1. BaZnO$_{2}$ (#63): r2SCAN+D4 (remark: doubtful: it includes the strain energy of another functional's geometry) formation energy from the elements -2.29 eV atom⁻¹
2. InAl$_{3}$As$_{2}$Sb$_{2}$ (#160): HSE formation energy from the elements -0.38 eV atom⁻¹
3. SrCu$_{2}$O$_{2}$ (#141): GGA-PBEsol formation energy from the elements -1.42 eV atom⁻¹
4. NbCo$_{2}$Ni (#123): WC (remark: doubtful: it includes the strain energy of another functional's geometry) formation energy from the elements -0.26 eV atom⁻¹